An O atom (bonded to 2 In and 1 Ga; 2.72 Å from the defect) at an O vacancy holding one H (charge -1; as H on metal; the missing O was bonded to 1 In and 2 Ga; nearest metals Ga at 1.9 Å, In at 2.0 Å, Ga at 2.7 Å, Zn at 3.1 Å and Zn at 3.3 Å) in amorphous indium gallium zinc oxide with an atomic ratio of In:Ga:Zn = 2:1:1 was studied in r²SCAN (remark: such values missed their lab check; a learned potential made the glass; it may ionize in a larger cell; metals trap two of the electrons, and in HSE06 such forms are almost never as stable as charge +1), where its ¹⁷O quadrupolar coupling constant C_Q equals -4.12 MHz and its EFG asymmetry parameter η equals 0.27.

Within binary-encounter-Bethe (BEB) theory on Hartree-Fock orbitals with an ωB97M-V threshold, gaseous ZrH4 (name: zirconium tetrahydride) (remark: not checked against measurements; Hartree-Fock's electronic state may differ from DFT's) is found to have a total cross section for ionization by electron impact at 100 eV of 6.55 Å², a total cross section for ionization by electron impact at 200 eV of 4.92 Å², a total cross section for ionization by electron impact at 500 eV of 2.78 Å² and a total cross section for ionization by electron impact at 1000 eV of 1.66 Å².

the gas-phase dissociative electron attachment e⁻ + Te(iPr)F → TeF⁻ + iPr was studied in CCSD(T)//ωB97X-D3(BJ) (remark: not checked against measurements), where its thermochemical onset at 0 K equals 0.06 eV.

Within r²SCAN, the point defect Pt_Si in TiSi2 (titanium disilicide) (Fddd, no. 70) is found to have a q_Bader(Pt) of -1.43 e, an atomic magnetic moment of platinum of 0.0 μ_B, a defect relaxation volume of 5.9 Å³, a shortest Pt-Si interatomic distance of 2.53 Å and a shortest Pt-Ti interatomic distance of 2.64 Å.

Within r2SCAN with HSE06 band edges, the point defect Hf_Ba in rhombohedral barium metatitanate (growth conditions chosen to minimise the dopant's formation energy, chemical potentials of -2.57 eV (Hf) and -2.32 eV (Ba) referenced to the elements) (remark: not checked against measurements) is found to have a formation energy in the +2 charge state with the Fermi level at the valence band maximum of -4.64 eV and a defect formation energy with E_F halfway between the VBM and CBM of -0.68 eV.

A Zn atom (neighbours O at 1.86, 1.92 and 1.93 Å; nearest metal Zn at 3.06 Å) in amorphous InGaZnO4 with a low mass density of 5.24 g cm⁻³ (defect-free, melt-quenched sample 1) was studied in r²SCAN (remark: not checked against measurements; a learned potential made the glass), where its initial-state Zn 1s core-level binding energy shift relative to the Zn average in the defect-free film equals 0.65 eV.

Within LDA, perovskite-phase SrTiO3 ((110) film at -2% biaxial strain, space group Imma, pseudocubic axes a ≤ b) (remark: the same calculation in r2SCAN+rVV10 missed its lab check; functionals disagree on whether it's polar; r2SCAN+rVV10 missed a lab check of how strain shifts anatase's soft mode; omits the quantum motion that keeps real SrTiO3 non-polar) is found to have an a-axis soft-mode frequency of 77 1/cm, a soft-mode wavenumber along b of 77 1/cm, a soft-mode frequency along the c axis of 154 1/cm, a fraction of the a-axis ionic permittivity due to the soft mode of 0.17, a soft-mode share of the b-axis lattice permittivity of 0.82 and a soft-mode fraction of the ionic dielectric constant along c of 0.76.

The point defect O_N in α-gallium mononitride (charge +1, C3v symmetry, local vibrational mode: the 2nd highest of 2, in a phonon gap) was studied in PBEsol at r2SCAN's lattice (remark: its lab check passed, but had no case like this), where its ω_harm equals 412 1/cm.

Within HSE06 on r2SCAN geometries, C2/m β-Ga2O3 with 4.17% Si-for-Ga substitution (1.6×10²¹ dopants per cm³) (neutral dopant in a periodic supercell, site coordinated by 4 O, undoped r2SCAN lattice parameters, C_s site symmetry, without SOC) (remark: not checked against measurements) is found to have a band velocity at the Fermi surface normalized to the undoped band's (corrected for the dopant array's band folding) of 1.02, a spectral weight retained by the unfolded band at E_F of 98 %, a silicon admixture in the band at the Fermi energy of 0.8 % and a contribution of the replaced host atom to the band at the Fermi surface before doping of 2.0 %.

The reaction SiH4(g) + H* → SiH3* + H2(g) (exchange with a surface group; the molecule's Si atom gives one of its own H atoms to the leaving group, and takes the surface's) at a surface C atom at a step's edge on H-covered 4H-SiC(0001) with bilayer steps (2.62 nm² cell) was studied in rev-vdW-DF2//r2SCAN+rVV10 (remark: not checked against measurements; a higher saddle may lie on the way; the saddle covers only a later part of the step), where its activation energy from the adsorbed state equals 3.07 eV, its transition state energy with respect to the isolated reactants equals 2.85 eV, its reverse barrier height with respect to the products in their adsorbed state equals 2.53 eV and its E_a,overall incl. desorption (largest energy increase from any state to a later one) equals 3.07 eV.

the gas-phase EI fragmentation pathway OF2 + e⁻ → OF + F⁺ + 2e⁻ was studied in r2SCAN-D4//ωB97X-D3(BJ) (remark: not checked against measurements), where its thermochemical onset at 0 K equals 19.22 eV.

Within PBEsol, wurtzite-type Al0.75Sc0.25N containing 2.08 at.% substitutional phosphorus on an anion basis (cell and ions relaxed to zero stress, single Al36Sc12PN47 SQS cell) is found to have a stiffened longitudinal acoustic velocity along c of 9.01 km/s.

Within rev-vdW-DF2, Mo in place of one Si atom 4.2 Å below the Ru/Si-terminated CsCl-type RuSi(110) surface is found to have a Mo height above the topmost atoms of the clean surface of -4.12 Å, a deviation of the molybdenum atom from the regular lattice position of 0.10 Å, a minimum Mo–Ru interatomic distance of 2.50 Å, a minimum Mo–Si interatomic distance of 2.92 Å, a Bader net atomic charge Q(Mo) of 0.88 e and a maximum atomic displacement d_max in the host of 0.12 Å.

An O atom (neighbours Ga at 1.92 Å (which has 5 O), In at 2.12 Å (5 O), In at 2.22 Å (5 O), In at 2.43 Å (6 O)) in amorphous indium gallium zinc oxide with an atomic ratio of In:Ga:Zn = 10:1:1 (defect-free, melt-quenched sample 2) was studied in r2SCAN ΔSCF (remark: not checked against measurements; a learned potential made the glass), where its ΔE_B(O 1s) with respect to the pristine-film O average equals 0.26 eV.

(CH3)3SiCl adsorbed on bare Ti(0001) (not dissociated, surface concentration 0.84E14 cm-2) was studied in rev-vdW-DF2 (remark: the program warned about an electronic state; at best metastable, as a reacted form is lower in r2SCAN+rVV10), where its shortest Cl-Ti bond length between adsorbate and surface equals 2.58 Å.

The reaction O-SiH2(NEt2)* → O-SiH3* + EtN=CHMe (β-hydride elimination; following O-H* + SiH2(NEt2)2 → O-SiH2(NEt2)* + HNEt2; the grafted Si is bonded to one O of the surface) on amorphous SiO2 with 4.1×10¹⁴ OH/cm² (1.45 nm² slab cell) was studied in rev-vdW-DF2//r2SCAN+rVV10 (remark: not checked against measurements; one patch of a glass that a learned potential made), where its energy change of reaction, final state = separated products equals 2.06 eV, its reaction energy to the adsorbed products, before desorption equals 1.22 eV and its desorption energy of the gaseous product equals 0.83 eV.

The reaction N-H* + MoCl5 → N-MoCl4* + HCl at a full inhibitor layer of hexafluoroacetylacetone (enol) (bound by Hhfac + NH2* → C5HO2F6* + NH3; 1.7 per nm²) on amorphous Si3N4 with 4.3 NH2 and 4.3 NH per nm² (1.16 nm² cell) was studied in optB88-vdW//r2SCAN+rVV10 (remark: not checked against measurements; its edge-sharing tetrahedra may be unusually reactive; one patch of a glass that a learned potential made; the slab has a lower form), where its TS energy relative to separated reactants equals 0.63 eV, its activation barrier from the adsorbed state equals 1.43 eV, its TS energy on the inhibited surface relative to that on the uninhibited surface, each at its best site equals 1.65 eV, its ΔE, separated reactants → adsorbed products equals 0.26 eV and its ΔE_r for non-interacting reactants going to non-interacting products equals 0.06 eV.

Within r2SCAN+rVV10, tetrakis(dimethylamido)hafnium adsorbed on a full inhibitor layer of (dimethylamino)dimethyl(octyl)silane (bound by SiMe2(nOct)(NMe2) → SiC12H28N* + ½ H2; 1.3 per nm²), less one molecule per cell, on bare Cu(111) (1.48 nm² cell) (remark: not checked against measurements) is found to have a non-dissociative adsorption energy (negative if bound) of -1.58 eV.

Within r²SCAN, ZnO (P63mc) (wurtzite structure, in tension along [2-1-10], other stresses relaxed) is found to have a shortest Zn–O bond length at peak stress among bonds present in the unstrained crystal of 2 Å and a longest Zn-O distance at maximum stress among pairs that are neighbours in the undeformed lattice of 2.03 Å.

Within r²SCAN, InGaZnO4 (space group R3m) with 6.25% Ti substitution on the Zn sublattice (7.7×10²⁰ cm⁻³) (ordered uncharged dopants in a crystal with separate gallium and zinc layers, r2SCAN-optimized lattice of the undoped material, spin-orbit effects ignored) (remark: not checked against measurements) is found to have a number of free electrons donated by each dopant atom of 2.

Within HSE06-D3(BJ)//r2SCAN+rVV10, HfCl4 adsorbed on a full inhibitor layer of (dimethylamino)trimethylsilane (bound by SiMe3(NMe2) → SiC4H12N* + CH3*; 0.9 per nm²) on bare amorphous Al2O3 (1.11 nm² cell) (remark: not checked against measurements; includes a rearrangement of the surface; one patch of a glass that a learned potential made) is found to have a non-dissociative adsorption energy (negative if bound) of -2.68 eV.

Within RPBE//r2SCAN+rVV10, the reaction HCl(g) → Cl(surface) + 1/2 H2(g) on TiN(111), with a full layer of O in the places of the next N, after adsorbing 19.4 Cl per nm² (lateral cell area of 0.93 nm²) (remark: not checked against measurements; a rebuilt layer, which a real surface needn't reach) is found to have a ΔE_r averaged over coverage from 0 to this value of 0.02 eV.

Within ωB97M-V/SMD//B3LYP-D4 with 12 explicit outer waters, the acid dissociation [MoO2(C6H5O2)(OH)(H2O)] ⇌ [MoO2(C6H4O2)(OH)(H2O)]⁻ + H⁺ in water (ligand, in any protonation state: catecholate) (remark: this method missed its lab check; the method's mean absolute error on like measurements is 1.6 log units) is found to have a negative base-10 logarithm of the acid dissociation constant at 25 °C of 6.3 and a standard Gibbs free energy of reaction at 25 °C of 36.2 kJ mol⁻¹.

Within r²SCAN, an In atom (neighbours O at 2.07, 2.12, 2.21, 2.21, 2.25 and 2.37 Å; nearest metal Ga at 3.08 Å; 3.73 Å from the defect) at an O vacancy holding one H (charge 0; as H on metal; the missing O was bonded to 2 In, 1 Ga and 1 Zn; nearest metals Zn at 2.0 Å, In at 2.3 Å, In at 2.3 Å, Ga at 2.3 Å and Ga at 3.3 Å) in amorphous indium gallium zinc oxide with an atomic ratio of In:Ga:Zn = 4:1:1 (remark: a learned potential made the glass; it may ionize in a larger cell; this form is never the stable one in HSE06) is found to have a s contribution to the local spin moment in the PAW sphere of 0.003 electrons, a p-projected spin density integrated over the atomic PAW sphere of 0.000 electrons and a d-projected spin population within the atomic PAW sphere of 0.000 electrons.